First-principles data

## Ir1 Sb1 Th1 in F-43m, cubic, temperature: 900, carriers: holes, doping: 19
r2SCAN results
ratio of the best axis's peak power factor with holes at 900 K by AMSET to the worst axis's at that doping: 1.0
peak figure of merit with holes at 900 K for an assumed lattice: 2.84
holes' deformation potential: 1.0 eV
electronic permittivity, as AMSET was given it: 20.8
static permittivity, as AMSET was given it: 28.1

## Al1 La3 Te6 in Cmc2₁, orthorhombic, temperature: 900, carriers: holes, doping: 19
r2SCAN results
ratio of the best axis's peak power factor with holes at 900 K by AMSET to the worst axis's at that doping: 1.3
peak figure of merit with holes at 900 K for an assumed lattice: 0.23
holes' deformation potential: 2.0 eV
electronic permittivity, as AMSET was given it: 7.8
static permittivity, as AMSET was given it: 13.9
polar phonon's effective energy: 20 meV

## Bi2 S2 Se1 in R-3m, rhombohedral, temperature: 900, carriers: holes, doping: 19
r2SCAN results
ratio of the best axis's peak power factor with holes at 900 K by AMSET to the worst axis's at that doping: 1.1
peak figure of merit with holes at 900 K for an assumed lattice: 0.92
holes' deformation potential: 3.6 eV
electronic permittivity, as AMSET was given it: 12.9